Calculated properties

PBEsol ΔSCF on r²SCAN+rVV10 geometries gives a Cl atom (bonded to Hf of the surface) of the adsorbed product of the step SiCl3* → SiCl2* + Cl* (earlier: Si2Cl6 dissociates at its bond to SiCl3; SiCl3 = trichlorosilyl) on bare monoclinic HfO2(-111) (coverage 0.76 per nm²) (remark: its lab check passed, but had no case like this; the product may have lower forms) a Cl 2p3/2 binding energy (referenced to the vacuum level of the adsorbate-free surface, calibrated to one measured line) of 203.14 eV. PBEsol ΔSCF on r²SCAN+rVV10 geometries predicts that a Cl atom (in Cl2MoO; bonded to Mo, and to Ir of the surface) of the adsorbed product of the step MoO2Cl2 → MoOCl2* + O* on pristine Ir(111) (adsorption density 0.98 nm⁻²) (remark: its lab check passed, but had no case like this; the product may have lower forms) has a binding energy of the Cl 2p3/2 photoemission line (zero at the Fermi level, calibrated using one measured line) of 198.71 eV. HSE06 ΔSCF on r²SCAN+rVV10 geometries predicts that a Cl atom (in Cl3Ti; bonded to Ti; accepting an H bond from O; Cl-Ti 2.29 Å; one of 2 alike) of the adsorbed product of the step O-H* + TiCl4 → O-TiCl3* + HCl on hydroxylated MgO(111), with 13.1 bridging OH per nm² (coverage 1.09 per nm²) (remark: its lab check passed, but had no case like this; the product may have lower forms) has a Cl 2p3/2 binding energy (referenced to the vacuum level of the adsorbate-free surface, calibrated to one measured line) of 201.05 eV. HSE06 ΔSCF on r²SCAN+rVV10 geometries gives a Cl atom (bonded to Mo; accepting an H bond from O; Cl-Mo 2.42 Å) of intact adsorbed MoO2Cl2 on amorphous Ta2O5 with 4.7 OH groups/nm² (adsorption density 0.79 nm⁻²) (remark: its lab check passed, but had no case like this; one small patch, and a learned potential made the glass; the surface is metastable, as it has a lower form) a Cl 2p3/2 binding energy (referenced to the vacuum level of the adsorbate-free surface, calibrated to one measured line) of 202.89 eV. HSE06 ΔSCF gives an added Cl atom (bonded to 1 Ga at 2.22 Å; 0.5 Å into the amorphous Al2O3 from the interface) at a Ga dangling bond (backed by two As and one O) with added Cl (charge 0; 0.2 Å into the GaAs from the interface) in a stack of Al2O3 film on the Ga-terminated GaAs(001) substrate (remark: atoms' shifts narrowly missed their lab check; one small model of the interface) a chlorine 2p3/2 core-electron binding energy (ref. GaAs VBM, single-line experimental calibration) of 198.10 eV. r²SCAN ΔSCF on r²SCAN+rVV10 geometries gives a Cl atom (bonded to Ge of the surface) of reacted ClF3 (split into Cl (on Ge) and 3 × F (on Si)) on bare Si0.5Ge0.5(100), with buckled dimers (p(2×2)) (coverage 0.82 per nm²) (remark: one random arrangement of the alloy; other products may be lower) a Cl 2p3/2 binding energy (referenced to the vacuum level of the adsorbate-free surface, calibrated to one measured line) of 203.24 eV. r²SCAN ΔSCF on r²SCAN+rVV10 geometries gives a Cl atom (in Cl3Hf; bonded to Hf; Cl-Hf 2.37 Å) of the adsorbed product of the step HfCl4 → HfCl3* + Cl* on bare α-quartz SiO2(0001), closed by siloxane bridges (coverage 0.70 per nm²) (remark: its lab check passed, but had no case like this; the product may have lower forms) a Cl 2p3/2 binding energy (referenced to the vacuum level of the adsorbate-free surface, calibrated to one measured line) of 204.14 eV. r²SCAN ΔSCF on r²SCAN+rVV10 geometries gives a Cl atom (in Cl3Mo; bonded to Mo) of reacted MoCl5 (split into Cl3Mo (on Si and Ti) and 2 × Cl (on Ti)) on bare C54-phase TiSi2(001) (adsorption density 0.64 nm⁻²) (remark: its lab check passed, but had no case like this; the thin slab distorts; the surface is metastable, as it has a lower form; may be in another magnetic state; other products may be lower) a binding energy of the Cl 2p3/2 photoemission line (zero at the Fermi level, calibrated using one measured line) of 197.25 eV. r²SCAN ΔSCF on r²SCAN+rVV10 geometries predicts that a Cl atom (bonded to Si, and to Mo of the surface; one of 2 alike) of intact adsorbed SiCl2 on bare Mo(110) (coverage 0.89 per nm²) (remark: its lab check passed, but had no case like this; at best metastable, as a reacted form is lower) has a binding energy of the Cl 2p3/2 photoemission line (zero at the Fermi level, calibrated using one measured line) of 198.92 eV. HSE06 ΔSCF on r²SCAN+rVV10 geometries gives a Cl atom (bonded to Hf, and to Ti of the surface; one of 3 alike) of intact adsorbed HfCl4 on clean anatase-TiO2(101) slab (adsorption density 0.86 nm⁻²) (remark: its lab check passed, but had no case like this) a Cl 2p3/2 binding energy (referenced to the vacuum level of the adsorbate-free surface, calibrated to one measured line) of 203.91 eV. PBEsol ΔSCF on r²SCAN+rVV10 geometries predicts that a Cl atom (bonded to Ta of the surface) of reacted InCl3 (split into Cl2In (on Ta) and Cl (on Ta)) on bare cubic TaN(100), distorted (coverage 0.65 per nm²) (remark: its lab check passed, but had no case like this; the thin slab distorts; the surface is metastable, as it has a lower form; the slab is probably too thin, so it may be 0.4 eV off; other products may be lower) has a binding energy of the Cl 2p3/2 photoemission line (zero at the Fermi level, calibrated using one measured line) of 198.39 eV. PBEsol ΔSCF on r²SCAN+rVV10 geometries gives a Cl atom (bonded to Ga of the surface; accepting an H bond from O) of reacted HCl (split into Cl (on Ga) and H (on O)) on bare β-Ga2O3(010) (coverage 0.73 per nm²) (remark: its lab check passed, but had no case like this; the surface is metastable, as it has a lower form; other products may be lower) a Cl 2p3/2 binding energy (referenced to the vacuum level of the adsorbate-free surface, calibrated to one measured line) of 204.65 eV. RPBE ΔSCF on r²SCAN+rVV10 geometries predicts that a Cl atom (bonded to Ti of the surface) of the adsorbed product of the step BCl3 → BCl2* + Cl* on bare TiN (100) substrate (adsorption density 0.86 nm⁻²) (remark: its lab check passed, but had no case like this; the product may have lower forms) has a binding energy of the Cl 2p3/2 photoemission line (zero at the Fermi level, calibrated using one measured line) of 198.02 eV. r²SCAN ΔSCF on r²SCAN+rVV10 geometries gives a Cl atom (bonded to Si, and to Zn of the surface) of intact adsorbed SiMe3Cl on bare zinc-blende ZnS(110) (adsorption density 0.82 nm⁻²) (remark: its lab check passed, but had no case like this) a Cl 2p3/2 binding energy (referenced to the vacuum level of the adsorbate-free surface, calibrated to one measured line) of 205.26 eV. PBEsol ΔSCF on r²SCAN+rVV10 geometries gives a Cl atom (bonded to Si of the surface) of reacted ZrCl4 (split into Cl3FZr (with F from the slab, on F) and Cl (on Si)) on fluorine-terminated silicon (111) with one fluorine atom on each outermost silicon atom (adsorption density 0.87 nm⁻²) (remark: its lab check passed, but had no case like this; an idealized termination; other products may be lower) a Cl 2p3/2 binding energy (referenced to the vacuum level of the adsorbate-free surface, calibrated to one measured line) of 205.32 eV. PBEsol ΔSCF on r²SCAN+rVV10 geometries gives a Cl atom (in ClMoO2; bonded to Mo, and to Y of the surface) of reacted MoO2Cl2 (split into ClMoO2 (on O and Y) and Cl (on Y)) on (111) facet of Y2O3 in the bixbyite structure, hydroxylated to 3.1 bridging OH per nm² (adsorption density 0.52 nm⁻²) (remark: its lab check passed, but had no case like this; other products may be lower) a Cl 2p3/2 binding energy (referenced to the vacuum level of the adsorbate-free surface, calibrated to one measured line) of 202.65 eV. r²SCAN ΔSCF on r²SCAN+rVV10 geometries predicts that a Cl atom (in Cl3Hf; bonded to Hf, and to In of the surface; one of 2 alike) of reacted HfCl4 (split into Cl3Hf (on In and O) and Cl (on In)) on clean bixbyite In2O3(111) surface (adsorption density 0.56 nm⁻²) (remark: its lab check passed, but had no case like this; other products may be lower) has a Cl 2p3/2 binding energy (referenced to the vacuum level of the adsorbate-free surface, calibrated to one measured line) of 203.81 eV. RPBE ΔSCF on r²SCAN+rVV10 geometries gives a Cl atom (bonded to 3 Pd of the surface) of the adsorbed product of the step WCl5 → WCl4* + Cl* on pristine Pd(111) (adsorption density 0.95 nm⁻²) (remark: its lab check passed, but had no case like this; the product may have lower forms) a binding energy of the Cl 2p3/2 photoemission line (zero at the Fermi level, calibrated using one measured line) of 198.06 eV. PBEsol ΔSCF on r²SCAN+rVV10 geometries gives a Cl atom (bonded to Cl, and to Al of the surface) of intact adsorbed Cl2 on bare AlN(10-10) (coverage 1.08 per nm²) (remark: its lab check passed, but had no case like this; at best metastable, as a reacted form is lower; less sure, as electrons probably drifted into a level that the hole pulls down) a Cl 2p3/2 binding energy (referenced to the vacuum level of the adsorbate-free surface, calibrated to one measured line) of 204.93 eV. HSE06 ΔSCF on r²SCAN+rVV10 geometries predicts that a Cl atom (bonded to B, and to Zr of the surface; one of 2 alike) of intact adsorbed BCl3 on clean m-ZrO2(-111) (adsorption density 0.75 nm⁻²) (remark: its lab check passed, but had no case like this) has a Cl 2p3/2 binding energy (referenced to the vacuum level of the adsorbate-free surface, calibrated to one measured line) of 204.01 eV. r²SCAN ΔSCF on r²SCAN+rVV10 geometries gives a Cl atom (bonded to Al, and to Ga of the surface) of intact adsorbed AlMe2Cl on bare GaN (10-10) substrate (adsorption density 1.01 nm⁻²) (remark: its lab check passed, but had no case like this; at best metastable, as a reacted form is lower) a Cl 2p3/2 binding energy (referenced to the vacuum level of the adsorbate-free surface, calibrated to one measured line) of 204.39 eV. PBEsol ΔSCF on r²SCAN+rVV10 geometries predicts that a Cl atom (in ClZr; bonded to Zr) of the adsorbed product of the step O-H* + (O)2ZrCl2* → (O)3ZrCl* + HCl (earlier: ZrCl4 binds at O-H and loses Cl as HCl, then the grafted group loses Cl as HCl to another O-H) on hydroxylated α-Al2O3(0001), with 15.3 bridging OH per nm² (coverage 0.73 per nm²) (remark: its lab check passed, but had no case like this; the product may have lower forms) has a Cl 2p3/2 binding energy (referenced to the vacuum level of the adsorbate-free surface, calibrated to one measured line) of 202.82 eV.